DFT results

trigonal SnCdSe (#156) | LDA | N(E) within ~0.4 eV of E_F: 0.351 states/eV per atom
monoclinic Au2NiFeLa3 (#8) | GGA-PBEsol (remark: not the ground state) | N(E) within ~0.4 eV of E_F: 0.937 states/eV per atom | spin polarisation of the electronic states near the Fermi level: -25.34 % | maximum phonon frequency at Γ (simulation cell): 272.3 cm^-1 | largest atomic spin magnetic moment: 1.879 Bohr magnetons | ΔE_mix vs. C2/m La3Ni2Au2 and C2/m La3Fe2Au2: 34.74 meV atom⁻¹
orthorhombic Ti6Ta3ZrHf2 (#65), fixed Hf2ZrTa3Mn6 cell | r²SCAN | N(E) within ~0.4 eV of E_F: 1.315 states/eV per atom
tetragonal V2MoTa3C6 (#99) | HSE | N(E) within ~0.4 eV of E_F: 0.352 states/eV per atom
orthorhombic RuC2 (#71) | r2SCAN+rVV10 | N(E) within ~0.4 eV of E_F: 0.256 states/eV per atom
trigonal Bi2FeBa3O9 (#164), under +6.75% shear between [11-20] and [1-100] | HISS | N(E) within ~0.4 eV of E_F: 0.058 states/eV per atom | spin polarisation of the electronic states near the Fermi level: -37.70 % | largest atomic spin magnetic moment: 4.156 Bohr magnetons | strain energy E_s: 17.13 meV atom⁻¹ | shear stress: 5.580 GPa
Sn3PbS8 (P422) | r²SCAN | N(E) within ~0.4 eV of E_F: 0.039 states/eV per atom
monoclinic InCoO4 (#14) | r²SCAN | N(E) within ~0.4 eV of E_F: 0.339 states/eV per atom | spin polarisation of the electronic states near the Fermi level: -92.17 % | largest atomic spin magnetic moment: 0.999 Bohr magnetons
tetragonal In2SnTi5O2 (#139) | GGA-PBEsol | N(E) within ~0.4 eV of E_F: 0.827 states/eV per atom | maximum phonon frequency at Γ (simulation cell): 546.3 cm^-1
orthorhombic CuLaSi3 (#42) | HSE03 | N(E) within ~0.4 eV of E_F: 0.328 states/eV per atom
Pt5In (C2/m) | TPSS | N(E) within ~0.4 eV of E_F: 0.903 states/eV per atom
tetragonal GaIn5S8 (#82) | r2SCAN+SOC | N(E) within ~0.4 eV of E_F: 0.251 states/eV per atom
monoclinic titanium tritelluride (TiTe3) (#11) | HSE06+D3(BJ) | N(E) within ~0.4 eV of E_F: 0.237 states/eV per atom | maximum phonon frequency at Γ (simulation cell): 282.9 cm^-1
tetragonal W3Mo3Nb4Ta2 (#139) | HSE | N(E) within ~0.4 eV of E_F: 0.630 states/eV per atom | Hill shear modulus: 61.10 GPa | Hill Young's modulus E_H: 169.4 GPa | maximum phonon frequency at Γ (simulation cell): 253.7 cm^-1 | Poisson's ratio (Voigt–Reuss–Hill average): 0.387 | longitudinal sound speed in the polycrystalline material: 5.014 km s⁻¹
paramontroseite vanadium dioxide (#62), (001)-plane biaxial strain: -2% | r2SCAN+SOC | N(E) within ~0.4 eV of E_F: 0.375 states/eV per atom | largest atomic spin magnetic moment: 1.080 Bohr magnetons | max. abs. orbital moment on a single atom: 0.018 Bohr magnetons
trigonal Al2Mo5TiC4 (#156) | HSE | N(E) within ~0.4 eV of E_F: 0.515 states/eV per atom
trigonal Mo3SnSe2Te6 (#156) | HSE (remark: doubtful) | N(E) within ~0.4 eV of E_F: 0.160 states/eV per atom
tetragonal AlGa4Ni6Si (#139) | GGA-PBEsol | N(E) within ~0.4 eV of E_F: 0.402 states/eV per atom | Hill shear modulus: 53.74 GPa | Hill Young's modulus E_H: 146.7 GPa | stiffness matrix element C11: 285.2 GPa | stiffness matrix element C12: 92.39 GPa | stiffness matrix element C13: 168.3 GPa
tetragonal Sn3Mo4Sc4Ge (#107), fixed Sc4Nb4Sn3Ge cell | GGA-PBEsol | N(E) within ~0.4 eV of E_F: 0.867 states/eV per atom
monoclinic InCdTi10 (#12) | HSE | N(E) within ~0.4 eV of E_F: 0.814 states/eV per atom | Hill shear modulus: 58.68 GPa | Hill Young's modulus E_H: 150.3 GPa | maximum phonon frequency at Γ (simulation cell): 282.9 cm^-1 | ΔE_mix vs. Cmmm Ti5In and Cmmm Ti5Cd: -5.046 meV atom⁻¹ | Poisson's ratio (Voigt–Reuss–Hill average): 0.281
tetragonal AuLiNi6Pt4 (#139) | vdW-DF | N(E) within ~0.4 eV of E_F: 1.319 states/eV per atom | spin polarisation of the electronic states near the Fermi level: -37.69 % | largest atomic spin magnetic moment: 0.648 Bohr magnetons
WV3S6Te2 (P3m1) | rVV10 | N(E) within ~0.4 eV of E_F: 0.408 states/eV per atom | spin polarisation of the electronic states near the Fermi level: -36.10 % | Hill shear modulus: 24.89 GPa | Hill Young's modulus E_H: 63.79 GPa | stiffness matrix element C11: 157.3 GPa | stiffness matrix element C12: 42.43 GPa
anti-CdI2-type dititanium oxide | LDA | N(E) within ~0.4 eV of E_F: 0.429 states/eV per atom
rhombohedral InRh2Fe (#166), (0001)-plane biaxial strain: +1% | GGA-PBEsol (remark: not the ground state) | N(E) within ~0.4 eV of E_F: 0.931 states/eV per atom | maximum phonon frequency at Γ (simulation cell): 214.2 cm^-1 | largest atomic spin magnetic moment: 3.321 Bohr magnetons | strain energy E_s: 3.026 meV atom⁻¹ | average in-plane stress (tensile positive): 3.283 GPa